Computed values

| Formula | Symmetry | System | Functional | Remark | Result |
|---|---|---|---|---|---|
| clean W(110) | - | reaction [C5H7O2]* + Mo(MeCp)(CO)2(NO) → [C5H7O2]Mo(MeCp)(CO)(NO)* + CO (Mo(MeCp)(CO)2(NO) = dicarbonyl(methylcyclopentadienyl)(nitrosyl)molybdenum) at a full inhibitor layer of acetylacetone (enol) (bound by Hacac → C5H7O2* + ½ H2; 2.7 per nm²), surface cell area 1.48 nm², p = 10 Pa | transition-state theory on optB88-vdW//r²SCAN+rVV10 | not checked against measurements; a spectator ligand has slipped on or left its metal; an unconfirmed saddle; the separated products may be too high; with estimated vibrations | log10 of the net rate per site in s⁻¹ at 150 °C, ignoring competing reactions -27.3; log10 of the net rate per site in s⁻¹ at 250 °C, ignoring competing reactions -23.1; log10 of the net rate per site in s⁻¹ at 350 °C, ignoring competing reactions -20.2 |
| interstitial H near the interface of amorphous SiO2 on amorphous InGaZnO4 (model 2) | - | 1.5 Å into the amorphous SiO2 from interface 1, bonded to 1 O at charge +1, bonded to 1 O at charge -1 | HSE06 hybrid DFT | one site in one model; includes a wider rearrangement of the stack; the H stays a proton, with its electrons on the stack's own atoms; its depth differs with its charge; this method missed its lab check | defect effective U parameter centered on charge state 0 -1.50 eV |
| aqueous reaction with reactants HCl and GeH2(OH)(GeH3) and products H2O and GeH2Cl(GeH3) | - | 1 mol dm⁻³ in pure water, undissociated forms, no explicit solvent | LC-ωPBE-D3(BJ)/SMD//B3LYP-D4 | checked against only a few measurements | Gibbs free energy of reaction at 25 °C -51.6 kJ/mol |
| non-crystalline Si2N2O | - | one Ne atom, at rest in the deepest energy well of a single cell, centered 2.45 Å from the closest atom of the undisturbed matrix, with a closest contact of 2.51 Å between Ne and O | r²SCAN+rVV10 | a learned potential made the glass | net charge on the Ne atom by Bader partitioning -0.03 e; greatest distance moved by any atom of the glass 0.07 Å; host strain energy 0.03 eV |
| thermal ALD of CoSi2 on Si-terminated CoSi2(111) using Co(Me-amd)2 followed by SiH3Cl | - | doses: 10 Pa for 2 s then 100 Pa for 10 s, with 5 s purges, Me-amd: N,N'-dimethylacetamidinate | a mean-field microkinetic model on r²SCAN+rVV10//rev-vdW-DF2 (worse than guessing on published processes) | this model missed its lab check; growth from the precursor alone may be false; the precursor already loosens a ligand as it lands; the model has no sink for the precursor's carbon, so any that stays limits growth; some by-products' volatility is assumed; the precursor may be bound too weakly, as this method favours another spin; saturation is unsure, as dense layers rebuild the surface; no growth of CoSi2, with solid C favoured; that may be false, as this functional puts deposition too far uphill | net Co GPC at 100 °C 0.00 atoms/nm²; net Si GPC at 100 °C 0.00 atoms/nm² |
| gas-phase reaction CH3CCH → CH2CCH + H | - | - | a collision-limit estimate on ωB97M-V//PBE0-D3(BJ) with Lindemann falloff | not checked against measurements | lg(k_upper / s⁻¹) at 300 °C, 100 Pa of N2 -18.1 |
| YReB4 | #55 | relaxed using the r2SCAN functional, c the shortest axis and b the longest | PBEsol + Boltzmann transport with a constant mean free path | not checked against measurements | transverse Lorentz-force magnetoresistance Δρ/ρ (mean over three axes, B × MFP = 100 T nm) 2.8 %; transverse Lorentz-force magnetoresistance Δρ/ρ (mean over three axes, B × MFP = 1000 T nm) 63 %; longitudinal orbital magnetoresistance Δρ/ρ at Bℓ = 100 T nm, averaged over three axes 1.1 %; longitudinal orbital magnetoresistance Δρ/ρ at Bℓ = 1000 T nm, averaged over three axes 19 % |
| bare TiN(100) surface | - | tetrakis(dimethylamido)hafnium adsorbed on a full inhibitor layer of acetic acid (bound by AcOH → C2H3O2* + ½ H2; 5.6 per nm²), less one molecule per cell,, supercell area of 1.78 nm² | transition-state theory on optB88-vdW//r²SCAN+rVV10 | not checked against measurements; its electronic state is in doubt; with estimated vibrations | Arrhenius activation energy for molecular desorption (250 °C) 1.29 eV; decadic logarithm of the molecular desorption rate constant in s⁻¹ at 150 °C 3.7; decadic logarithm of the molecular desorption rate constant in s⁻¹ at 250 °C 6.6; decadic logarithm of the molecular desorption rate constant in s⁻¹ at 350 °C 8.6 |
| stack of MoS2, MoS2 and WS2 (bottom to top) in AbA BcB AbA stacking | - | site order bottom to top, uppercase = anion, coherently strained layers | r²SCAN+rVV10 | not checked against measurements | vdW gap d_vdW between layers 1 and 2 from the bottom (atomic plane to atomic plane) 3.102 Å; vdW gap d_vdW between layers 2 and 3 from the bottom (atomic plane to atomic plane) 3.116 Å |
| amorphous In-Ga-Zn-O (In:Ga:Zn = 1:3:2) | - | Zn atom (bonded to 4 O; 2.98 Å from the defect) at an O vacancy holding two H (charge +2; as one H on metal and a hydroxyl; the missing O was bonded to 2 Ga and 1 Zn; nearest metals Ga at 1.7 Å, Zn at 1.9 Å, Ga at 2.5 Å, Ga at 3.1 Å and In at 3.5 Å) | r2SCAN meta-GGA | such values missed their lab check; a learned potential made the glass | nuclear quadrupole coupling constant C_Q of ⁶⁷Zn -27.1 MHz; EFG asymmetry parameter η 0.58 |
| gas-phase reaction [ZnFCl]2 → 2 ZnFCl | - | - | a collision-limit estimate on ωB97M-V//PBE0-D3(BJ) | not checked against measurements | upper-bound log10 k(p→∞) at 200 °C, with k in s⁻¹ 2.7; upper-bound log10 k(p→∞) at 300 °C, with k in s⁻¹ 5.3; upper-bound log10 k(p→∞) at 400 °C, with k in s⁻¹ 7.1 |
| gas-phase reaction SiMe3(OEt) + H2O → SiMe2(OH)(OEt) + CH4 | - | - | CCSD(T)//PBE0-D3(BJ) | not checked against measurements; the barrier from the reactants' complex may be much higher | one-step enthalpic barrier at 298 K, measured from the isolated reactants 187.0 kJ/mol |